{"formula": "V₂PdAuNi₈", "sg": "P4̄m2, #115", "xc": "DFT (PBEsol)", "DOS within ~0.4 eV of EF [states/eV per atom]": 1.036}